DFT results

compound & symmetry & theory & theoretical electronic band gap [eV] \\
\hline
SnC₃O₈ & C2/m, no. 12 & DFT-PBEsol & 0.87 \\